an O vacancy in amorphous In-Ga-Zn oxide (In:Ga:Zn = 1:1:2), mean over O sites bonded to 1 Ga + 3 Zn by DFT (r2SCAN) (remark: a learned potential made the glass; not checked against measurements) -> energy relative to the mean O site, charge state +2 0.08 eV
a-InGaZnO4 (cooled at 3 K/ps) with interstitial H, mean over O sites coordinated by 1 In and 3 Zn by DFT (r2SCAN) (remark: a learned potential made the glass; not checked against measurements) -> energy relative to the mean O site, charge state +1 -0.23 eV
interstitial H in amorphous In-Ga-Zn-O with an In:Ga:Zn atomic ratio of 1:1:4, mean over O sites coordinated by 3 In and 1 Zn by DFT (r2SCAN) (remark: a learned potential made the glass; not checked against measurements) -> energy relative to the mean O site, charge state +1 0.10 eV
interstitial H in amorphous In-Ga-Zn-O with an In:Ga:Zn atomic ratio of 2:2:1, mean over O sites coordinated by 2 In and 2 Zn by DFT (r2SCAN) (remark: a learned potential made the glass; not checked against measurements) -> energy relative to the mean O site, charge state +1 -0.07 eV
interstitial H in amorphous In-Ga-Zn-O with an In:Ga:Zn atomic ratio of 1:2:1, mean over O sites coordinated by 1 Ga and 2 Zn by DFT (r2SCAN) (remark: a learned potential made the glass; not checked against measurements) -> energy relative to the mean O site, charge state +1 -0.26 eV
interstitial H in amorphous In-Ga-Zn-O with an In:Ga:Zn atomic ratio of 5:1:3, mean over O sites coordinated by 1 Ga and 2 Zn by DFT (r2SCAN) (remark: a learned potential made the glass; not checked against measurements) -> energy relative to the mean O site, charge state +1 -0.09 eV
an O vacancy in amorphous In-Ga-Zn oxide (In:Ga:Zn = 2:1:3), mean over O sites bonded to 1 In + 2 Zn by DFT (r2SCAN) (remark: a learned potential made the glass; not checked against measurements) -> energy relative to the mean O site, charge state +2 -0.02 eV